First-principles data

TaSn2S6 (space group C2/m)
functional: DFT-PBEsol
N(E) within ~0.2 eV of EF: 0.185 states/eV per atom

Ba2TaS2Se2 (space group I4/mmm)
functional: OFR2
N(E) within ~0.2 eV of EF: 0.507 states/eV per atom

AgCuNiSn (space group R-3m)
functional: DFT-HSE06
N(E) within ~0.2 eV of EF: 0.302 states/eV per atom

Zr2TaFe, (110) surface slab, ~9 Å thick, outermost Fe replaced by Mn
functional: HSEsol
N(E) within ~0.2 eV of EF: 0.742 states/eV per atom

Pd4Te (space group Fdd2), (010) surface plane, 6.6 Å thin film
functional: TM
N(E) within ~0.2 eV of EF: 0.765 states/eV per atom

TiIrO4 (space group I4_1md), (110) surface plane, 4.6 Å thin film
functional: r2SCAN+rVV10
N(E) within ~0.2 eV of EF: 0.811 states/eV per atom

CrCo (space group Pmma)
functional: r2SCAN-L
N(E) within ~0.2 eV of EF: 1.096 states/eV per atom
mean magnitude of the group velocity on the Fermi surface: 2.998 10⁵ m/s

LaRhNiSnSb (space group P4/nmm)
functional: DFT-HSE06
remark: doubtful
N(E) within ~0.2 eV of EF: 0.461 states/eV per atom

full-Heusler TiRu2Ge, (110) surface plane, 4.3 Å thin film
functional: DFT-HSE06
N(E) within ~0.2 eV of EF: 0.394 states/eV per atom

Zr2CuZn6 (space group P-3m1), (0001) surface, 11.0 Å film
functional: DFT-PBEsol
N(E) within ~0.2 eV of EF: 0.881 states/eV per atom

TiPdZnAl (space group F-43m), (110) surface plane, 10.9 Å thin film
functional: DFT-HSE06
N(E) within ~0.2 eV of EF: 0.243 states/eV per atom

SrRh2Sn2 (space group I4/mmm)
functional: DFT-PBEsol
N(E) within ~0.2 eV of EF: 0.407 states/eV per atom
VRH shear modulus G: 38.78 GPa
isotropic Young's modulus in the Voigt–Reuss–Hill (VRH) scheme: 101.3 GPa
elastic tensor component C11: 131.7 GPa
elastic tensor component C12: 69.63 GPa
elastic tensor component C13: 62.78 GPa

Ti5Ta (space group P-62m), (10-10) surface, 8.7 Å film
functional: DFT-HSE06
remark: doubtful: the cells may differ in a second way, such as a distortion that only some of them made, so their differences needn't come from the stated change
N(E) within ~0.2 eV of EF: 1.016 states/eV per atom

BaAuGe (space group P-6m2), (11-20) surface, 11.1 Å film
functional: r2SCAN+SOC
N(E) within ~0.2 eV of EF: 0.743 states/eV per atom

PrNiGe2 (space group Cmcm)
functional: optPBE-vdW
remark: doubtful
N(E) within ~0.2 eV of EF: 2.633 states/eV per atom

ZrGe (space group Pnma), (001) surface, 5.4 Å film
functional: HSEsol
N(E) within ~0.2 eV of EF: 0.436 states/eV per atom

MnN (space group I4/m)
functional: DFT-HSE06
N(E) within ~0.2 eV of EF: 0.153 states/eV per atom

Pd3Au2Al (space group Cmmm), (010) surface, 12.4 Å film
functional: r2SCAN+SOC
N(E) within ~0.2 eV of EF: 0.276 states/eV per atom

ZrNbN (space group P4/nmm), (110) surface plane, 9.3 Å thin film
functional: DFT-HSE06
N(E) within ~0.2 eV of EF: 0.390 states/eV per atom

SrLaCoH6 (space group F-43m), (110) surface, 5.1 Å film
functional: DFT-r2SCAN
N(E) within ~0.2 eV of EF: 0.268 states/eV per atom
spin polarization ratio near the Fermi energy: 99.96 %
highest spin moment of any atom: 0.873 μB

Ca2PdAu (space group P2_1/m), (010) surface plane, 6.7 Å thin film
functional: r2SCAN+SOC
N(E) within ~0.2 eV of EF: 0.553 states/eV per atom

MgLa2IrO6, (010) surface slab, ~8 Å thick, outermost O replaced by Se
functional: DFT-PBEsol
remark: doubtful
N(E) within ~0.2 eV of EF: 0.188 states/eV per atom
spin polarization ratio near the Fermi energy: 52.19 %

MgVCo2 (space group P4/mmm), (110) surface plane, 8.1 Å thin film
functional: DFT-r2SCAN
remark: doubtful
N(E) within ~0.2 eV of EF: 0.742 states/eV per atom
spin polarization ratio near the Fermi energy: -30.10 %
highest spin moment of any atom: 1.417 μB

RhPtPd2Ga2, (110) surface slab, ca. 7 Å thick, in the ordered crystal's own setting, outermost Ga sites occupied by Sn
functional: DFT-HSE06
N(E) within ~0.2 eV of EF: 0.362 states/eV per atom

Ta2WMo3N4 (space group P4mm), (110) surface plane, 4.2 Å thin film
functional: r2SCAN+SOC
N(E) within ~0.2 eV of EF: 0.764 states/eV per atom

RbCuFCl2 (space group I4/mcm)
functional: DFT-r2SCAN
N(E) within ~0.2 eV of EF: 0.207 states/eV per atom

LaIr2GeP (space group P4/nmm), (100) surface plane, 6.2 Å thin film
functional: DFT-PBEsol
N(E) within ~0.2 eV of EF: 0.649 states/eV per atom

IrCo4Al5 (space group P4/mmm), (110) surface, 8.1 Å film
functional: vdW-DF3-opt1
remark: doubtful
N(E) within ~0.2 eV of EF: 0.677 states/eV per atom

Au2SnBi (space group Pmmn), (100) surface plane, 8.8 Å thin film
functional: DFT-HSE06
remark: doubtful
N(E) within ~0.2 eV of EF: 0.375 states/eV per atom

Ti2NbCN2 (space group I4mm), (100) surface plane, 9.1 Å thin film
functional: BEEF-vdW
N(E) within ~0.2 eV of EF: 0.452 states/eV per atom

Co4Ni (space group C2/m), (100) surface plane, 10.6 Å thin film
functional: MS-PBEl
N(E) within ~0.2 eV of EF: 0.875 states/eV per atom
spin polarization ratio near the Fermi energy: -68.57 %
highest spin moment of any atom: 1.926 μB

Sr6MgAg, (100) surface slab, ~9 Å slab cut parallel to {110} of the tetragonal parent structure, with In occupying the outermost Mg sites
functional: DFT-r2SCAN
remark: doubtful
N(E) within ~0.2 eV of EF: 1.279 states/eV per atom